{"compound": "tetragonal (P42/nmc) Hf0.5Zr0.5O2 with Y on 3.12% of the cation sites and H on 1.56% of the anion sites", "system": "stress-free, one quasi-random Zr16Hf15YO63H cell", "method": "HSE06", "remark": "not checked against measurements", "mean high-frequency relative permittivity": 4.59}